LiNbO3-type TaLiO3, substitutional cerium impurity at the tantalum site (Ce_Ta) by DD-RSH-CAM → distance from the Ce atom to its nearest neighbour, O (charge +3) 2.09 Å, displacement of the Ce atom from the lattice site (charge +3) 0.19 Å, distance from the Ce atom to its nearest neighbour, O (charge +1) 2.07 Å, displacement of the Ce atom from the lattice site (charge +1) 0.15 Å, distance from the Ce atom to its nearest neighbour, O (charge -1) 2.12 Å, displacement of the Ce atom from the lattice site (charge -1) 0.03 Å